DFT results

According to r2SCAN+U, MnSc2O4 (Fd-3m) has a mean linear thermal expansion at 300 K in the full quasi-harmonic approximation by r2SCAN+U of 6.5 10⁻⁶/K and a share of the positive part of the expansion at 300 K that modes with a negative Grüneisen parameter cancel, by r2SCAN+U of 8 %.
According to BSE on r2SCAN, Sr₃Ge₂O₇ (P2₁/c, monoclinic) (element: O) has a depth of the O K edge's first peak under the conduction band by the Bethe-Salpeter equation of 1.8 eV and a linear dichroism of the O K edge of 3.88 Mb.